DFT results

| Compound | Symmetry | Case | Method | Remark | (0/-) CTL above the VBM [eV] | (0/-) CTL below the CBM [eV] |
|---|---|---|---|---|---|---|
| ZnHoCsTe3 | Cmcm | Li atom occupying a Zn lattice site | r2SCAN+rVV10 with HSE06 band edges | 4f levels left out | 0.04 | 2.03 |
| AuBaSF | Cmme | N atom occupying a S lattice site | r2SCAN with HSE06 band edges | - | 1.27 | 1.08 |